Computed values

compound & space group & case & theory & Bader charge of B [e] & Bader volume of B [Å³] \\
\hline
HfC & Fm-3m, cubic & B trapped at a vacancy of C, B next to 6 Hf & DFT (r2SCAN) & -1.74 & 14.3 \\